Simulation summary

Ti2Co6C [Fm-3m, no. 225]
functional: r2SCAN
reflectance (450 nm): 68 %
reflectance (550 nm): 65 %
reflectance (633 nm): 63 %
reflectance (650 nm): 62 %

Cs2RbAlH6 [Fm-3m, no. 225]
functional: HSE06
theoretical band gap: 3.86 eV

BaMnPoO6 [P312, no. 149]
functional: r2SCAN
volume: 15.4 Å³/atom

CaMg2Pd4Sn [R-3m, no. 166]
functional: r2SCAN
absorption of a small sphere in water (400 to 700 nm): 26 μm²/μm³
absorption of a small sphere in water (700 to 1350 nm): 5.3 μm²/μm³